r²SCAN on r²SCAN+rVV10 geometries predicts that a surface Ru atom (bonded to H and 9 Ru, and to C of the adsorbate; level with the adsorbate-free surface's top heavy atom; one of 5 alike) beside intact adsorbed (2,4-dimethylpentadienyl)(ethylcyclopentadienyl)ruthenium on bare Ru(0001) (coverage 0.99 per nm²) (remark: partly dissociated, with a bond stretched by over 18%) has a Bader atomic charge q(Ru) in the electronic ground state of 0.04 e, a Bader charge of Ru with the core hole (hole charge included) of -0.24 e and a CLS_max − CLS_min for Ru 3d5/2 over like atoms (initial state) of 0.07 eV.
r²SCAN on r²SCAN+rVV10 geometries gives a surface Ru atom (bonded to 6 Al and 4 Ru, and to I of the adsorbate; 0.1 Å above the adsorbate-free surface's top heavy atom; one of 2 alike) beside intact adsorbed HI on clean RuAl(110) (adsorbed at an areal density of 1.00/nm²) (remark: at best metastable, as a reacted form is lower) a Bader atomic charge q(Ru) in the electronic ground state of -1.70 e and a Bader charge of Ru with the core hole (hole charge included) of -1.53 e.